formula	space group	system	method	remark	calculated band gap [eV]
Ru4GeSi3	R3, no. 146	on the lattice of Ni4GeSi3	GGA-PBE	doubtful: the gap is so narrow that the bands may be crossed or inverted	0.13